DFT results

LaAuSb2 (P4/nmm)
functional: PBEsol
heat of formation: -0.8 eV atom⁻¹

Sr2GeSe4 (P21/m, No. 11)
functional: r²SCAN+rVV10
heat of formation: -1.5 eV atom⁻¹

D023 MnPd3
functional: r2SCAN
heat of formation: -0.4 eV atom⁻¹

ThSnSe (P4/nmm, No. 129), spin-paired calculation
functional: r²SCAN+rVV10
heat of formation: -1.4 eV atom⁻¹

cubic BaOsO3
functional: r2SCAN
heat of formation: -1.9 eV atom⁻¹

CaMg11Zn12Se24 (Pm, No. 6)
functional: HSEsol
heat of formation: -1.1 eV atom⁻¹

Sc4O5 (I4/m, No. 87)
functional: r2SCAN
heat of formation: -3.5 eV atom⁻¹

Sr2Pd3Sb3 (Immm)
functional: r2SCAN
heat of formation: -0.9 eV atom⁻¹

Pd2Zn (Pnma, No. 62)
functional: r2SCAN
heat of formation: -0.5 eV atom⁻¹

SrCu9Ge4 (I4/mcm, No. 140)
functional: r2SCAN
heat of formation: -0.2 eV atom⁻¹

TaV2C2 (R3m, No. 160), spin-paired calculation
functional: r2SCAN
heat of formation: -0.6 eV atom⁻¹

perovskite-type EuRh3B
functional: r²SCAN+rVV10
heat of formation: -0.5 eV atom⁻¹

Li2BaAs (P4/nmm, No. 129)
functional: r²SCAN+rVV10
heat of formation: -0.8 eV atom⁻¹

La2NiP (Cmcm, No. 63)
functional: r²SCAN+rVV10
heat of formation: -1.0 eV atom⁻¹

Sc2GeO5 (C2/c)
functional: r²SCAN+rVV10
heat of formation: -3.2 eV atom⁻¹

alpha-Si3N4 (P31c)
functional: HSE06
heat of formation: -1.2 eV atom⁻¹
observed: formation enthalpy = -828.9 kJ/mol (α)

Tl4Au6Se5 (P-62c, No. 190)
functional: r²SCANh
heat of formation: -0.3 eV atom⁻¹

Mn2Se3 (C2/m)
functional: r2SCAN
heat of formation: -0.8 eV atom⁻¹

LaZn3Ga (I4mm, No. 107)
functional: r2SCAN
heat of formation: -0.5 eV atom⁻¹

PbTeSe3 (P21/c, No. 14)
functional: r²SCANh
heat of formation: -0.2 eV atom⁻¹

Ti4V7MoO28 (R3, No. 146)
functional: r2SCAN
heat of formation: -2.7 eV atom⁻¹

Ni4Sb3Te5 (R3)
functional: r²SCAN+rVV10
heat of formation: -0.2 eV atom⁻¹

Y3Ni3Cu (Cmcm, No. 63)
functional: r2SCAN
heat of formation: -0.3 eV atom⁻¹

zinc-blende calcium monoselenide
functional: r²SCAN+rVV10
heat of formation: -2.0 eV atom⁻¹
observed: CaSe (Fm-3m): formation enthalpy = -88 kcal/mol (298 K)

ZrCuSiAs-type LaMnAsO (P4/nmm)
functional: r2SCAN
heat of formation: -2.2 eV atom⁻¹

Al2VO5 (Cmcm)
functional: r²SCAN+U
heat of formation: -3.0 eV atom⁻¹

La2ZnO4 (Cmce, No. 64)
functional: HSEsol
heat of formation: -3.0 eV atom⁻¹

orthorhombic palladium diselenide (Pbca, No. 61)
functional: r²SCAN+rVV10
heat of formation: -0.3 eV atom⁻¹

Zr7Pd16TlGa8 (Fm-3m, No. 225)
functional: PBEsol
heat of formation: -0.7 eV atom⁻¹

Cu2CdGeTe2S2 (Fmm2, No. 42)
functional: r²SCAN+rVV10
heat of formation: -0.3 eV atom⁻¹

CaMg2Sb2 (P-3m1, No. 164)
functional: r²SCANh
heat of formation: -0.9 eV atom⁻¹

Mn4Ta2O9 (P-3c1, No. 165)
functional: r2SCAN
heat of formation: -2.5 eV atom⁻¹